Calculations on Sc4Ta2B3C (P1) with r2SCAN yield a heat of formation of -0.4 eV atom⁻¹.

Calculations on Li substituting for Zr in Zr2Si (I4/mcm) (1 in 16) with r2SCAN yield a density of states within about 0.4 eV of the Fermi energy of 0.629 states/eV per atom.

With optB88-vdW, we obtain for the (100) surface plane of CaCoNiGe2 (I-4m2) (5.9 Å thin film) a density of states within about 0.2 eV of the Fermi energy of 0.689 states/eV per atom, a near-E_F spin polarization of -9.38 % and a largest single-site spin moment (m_max) of 0.450 μB.

With AM05, we obtain for Mg-site Bi (Bi(Mg)) in α-PbO2-type magnesium fluoride (sublattice concentration 1/8) (remark: doubtful: it includes the strain energy of another functional's geometry) a substitutional energy of 6.8 eV.